- 2H-aluminum nitride, gallium substituting for aluminum adjacent to hydrogen in an interstitial position, charge 0, spin 1/2, about Cs symmetry, nucleus: Al with 4 N at 1.90 to 1.92 Å and 1 H at 1.97 Å, 1.97 Å from the atom with the most spin, mean of 2 alike: HSE (remark: this charge is never the stable one) ²⁷Al nuclear quadrupole coupling constant (NQCC) 2.20 MHz, asymmetry parameter of the electric-field-gradient (EFG) tensor 0.23, atomic spin population (Voronoi partitioning) 0.004 electrons, s-orbital spin population in the atom's PAW sphere -0.002 electrons, site-projected net spin of p character (PAW sphere) -0.003 electrons, d contribution to the site's PAW-sphere spin magnetisation 0.007 electrons